Formula; Symmetry; System; Theory; Result
RbMgIrCl6; P312, no. 149; (11-20) facet, thickness t = 6.3 Å; HSE06; surface energy 0.3 J/m2
ordered Ta0.25Nb0.75N; Amm2, no. 38; neutral Nb vacancy defect (VNb) (site 3 of 3), vs. pure elements, 24 atoms/cell; r²SCAN; defect formation energy 3.7 eV